Simulation summary

[DFT-HSE06] hexagonal La3TiAlS7 (space group #173), bromine on the sulfur site (Br(S)) (site 3 of 3), 1 in 14: total magnetization of the cell = 5 μ_B, maximum site-projected spin moment = 1.625 μ_B
[DFT-r2SCAN] Ga2Al3As5 (space group Cm), neutral As vacancy (site 3 of 5), 30-atom cell: total magnetization of the cell = 1 μ_B, maximum site-projected spin moment = 0.144 μ_B
[DFT (LDA)] Mg2SeTe (space group Cm), As substituting for Se (site 2 of 2), 1 in 12: total magnetization of the cell = 1 μ_B, maximum site-projected spin moment = 0.529 μ_B
[SCAN] K3NaS2O8 (space group P-3m1), neutral S vacancy, 28-atom cell: total magnetization of the cell = 6 μ_B, maximum site-projected spin moment = 1.420 μ_B